DFT results

We ran HSE06 on the (010) surface of LuSeO3Cl (space group Pnma) (6.8 Å film) and found that its calculated band gap is 6.22 eV.